When SnGeO4 (Pnc2) is calculated with DFT-PBEsol, the formation enthalpy is -1.72 eV/atom.

We ran DFT (LDA) on V2S3Te (P3m1) (remark: doubtful: it includes the strain energy of another functional's geometry) and found that its formation enthalpy is -0.83 eV/atom.

We ran DFT (LDA) on tin zirconium tungsten telluride (SnZrWTe6) (P3m1) (remark: doubtful: it includes the strain energy of another functional's geometry) and found that its formation enthalpy is -0.21 eV/atom.

We ran MACE-MPA-0 (machine-learned potential) on Fe3Pt2Ni3 (P4mm) and found that its formation enthalpy is -0.13 eV/atom.

We ran PBE+D3(BJ) on VWS3Se (P3m1) and found that its formation enthalpy is -0.87 eV/atom.

We ran DFT-r2SCAN on cesium strontium vanadium oxide (Cs2SrV4O12) (P4/mmm) and found that its formation enthalpy is -2.72 eV/atom.

We ran PBEsol+D3(BJ) on HgMg2SeTe2 (I-4m2) and found that its formation enthalpy is -0.63 eV/atom.

We ran PET-OMat-S (machine-learned potential) on MnFePd3Ni3 (P-4m2) and found that its formation enthalpy is -0.12 eV/atom.

When lanthanum iridium germanide (LaIrGe3) (I4mm) is calculated with DFT-r2SCAN (remark: doubtful: it includes the strain energy of another functional's geometry), the formation enthalpy is -0.78 eV/atom.

When chalcopyrite CuAlSe2 is calculated with PBE+D3(BJ), the formation enthalpy is -0.57 eV/atom.

When WMoSi4 (P2) is calculated with DFT-PBEsol, the formation enthalpy is -0.48 eV/atom.

In experiments on CoAl (Pm-3m), the formation enthalpy is -26 kcal/mol (298 K). When B2 CoAl (Pm-3m) is calculated with DFT-PBEsol, the formation enthalpy is -0.59 eV/atom.